{"formula": "amorphous In-Ga oxide (In:Ga = 1:5)", "case": "Ga atom (with a share of the trapped electrons; neighbours O at 1.88, 1.91 and 1.93 Å; nearest metal In at 2.63 Å; 2.63 Å from the defect) at interstitial H (charge -1; as a hydroxyl; nearest metals Ga at 2.5 Å, Ga at 2.5 Å, Ga at 2.6 Å, Ga at 2.6 Å and Ga at 2.9 Å)", "xc": "LAK on r²SCAN geometries", "remark": "such values missed their lab check; a learned potential made the glass; metals trap two of the electrons, and in HSE06 such forms are almost never as stable as charge +1; includes a lasting rearrangement of the glass", "⁷¹Ga quadrupole coupling constant (C_Q) [MHz]": -31.6, "EFG asymmetry parameter η": 0.29}
{"formula": "amorphous 1:4:1 indium-gallium-zinc oxide", "case": "Ga atom (bonded to 4 O at 1.82 to 1.87 Å), pristine, quenched model 5", "xc": "r2SCAN", "remark": "such values missed their lab check; a learned potential made the glass", "⁷¹Ga quadrupole coupling constant (C_Q) [MHz]": 20.7, "EFG asymmetry parameter η": 0.47}
{"formula": "amorphous Ga-Zn oxide (Ga:Zn = 1:2)", "case": "Ga atom (bonded to 4 O; 3.10 Å from the defect) at an O vacancy holding one H (charge -1; as H on metal; the missing O was bonded to 1 Ga and 3 Zn; nearest metals Zn at 1.8 Å, Zn at 1.9 Å, Zn at 1.9 Å, Ga at 2.3 Å and Zn at 3.2 Å)", "xc": "HSE06 on r²SCAN geometries", "remark": "such values missed their lab check; a learned potential made the glass; metals trap two of the electrons, and in HSE06 such forms are almost never as stable as charge +1", "⁷¹Ga quadrupole coupling constant (C_Q) [MHz]": -7.1}
{"formula": "amorphous In-Ga-Zn oxide (In:Ga:Zn = 2:1:2)", "case": "Ga atom (bonded to 5 O; 3.66 Å from the defect) at interstitial H (charge -1; as H on metal; nearest metals In at 1.8 Å, In at 2.2 Å, Ga at 2.7 Å, Zn at 2.8 Å and Ga at 2.9 Å)", "xc": "HSE06 on r²SCAN geometries", "remark": "such values missed their lab check; a learned potential made the glass; usually not the lowest form at this charge", "⁷¹Ga quadrupole coupling constant (C_Q) [MHz]": 10.3}